Computed values

compound; functional; rigid work of separation [J/m2]; vertical distance between the monolayer and the surface [Å]; contact work function [eV]; vacuum level shift on adding the 2D layer [eV]
WSe2 monolayer supported on TiN (100); r2SCAN+rVV10; 0.749; 2.941; 2.808; 0.891